tetragonal Ag₂Rh₄Sc₂B (space group #139)
functional: BEEF-vdW
E_f: -0.55 eV/atom

Nb2Pt9Al (space group P4/mmm), neutral Pt vacancy (site 1 of 4), 24-atom cell
functional: DFT-r2SCAN
mean outward relaxation of the nearest neighbours around the defect: -0.020 Å
maximum host-atom displacement: 0.042 Å

monoclinic Sn₂NiCu₃Ag₂ (space group #6), neutral antisite Ag on the Cu sublattice (Ag_Cu) (site 3 of 3), 32-atom cell, chemical potentials of the pure elements
functional: r2SCAN+rVV10
E_form: 0.06 eV

rhombohedral MgLiH₃ (space group #148), (112̄0) surface, film thickness 7.4 Å
functional: DFT-HSE06
slab thickness between the outermost nuclei: 6.710 Å
min. internuclear distance: 1.833 Å